First-principles data

Crystal & Space group & Theory & Remark & Computed bandgap energy [eV] \\
\hline
monoclinic Nb2Pd5Te5 & C2 & r²SCAN+rVV10 & - & 0.33 \\
rhombohedral HgNa4Sb2 & R-3m & an optimally tuned hybrid with spin-orbit coupling & - & 1.43 \\
hexagonal BaNaP & P-62m & r²SCAN+rVV10 & - & 1.22 \\
monoclinic ClMoNbO5 & Cm & hybrid DFT (HSE06) & - & 3.23 \\
monoclinic As2BaLi2Zn & P21/c & hybrid DFT (HSE06) & - & 1.22 \\
scheelite-type silver perrhenate & - & G0W0 with spin-orbit coupling & - & 3.74 \\
triclinic BH2O5V & P-1 & hybrid DFT (HSE06) & - & 4.07 \\
triclinic AsCsF7Sb & P1 & an optimally tuned hybrid with spin-orbit coupling & - & 8.15 \\
YAuO2 & R-3m & hybrid DFT (HSE06) & - & 3.61 \\
monoclinic HoNb21O54 & P2 & DFT (r2SCAN) & 4f levels left out & 2.38 \\
BaZnOTe & R3m & evGW0 & - & 3.33 \\
orthorhombic vanadyl hydroxide & Amm2 & r²SCAN+rVV10 & - & 1.17 \\